Simulation summary

platinum gallium vanadium telluride PtGa₂V₂Te₇ (P6₃/mmc, #194) by HSE06 hybrid DFT -> theoretical direct gap Eg^dir 0.78 eV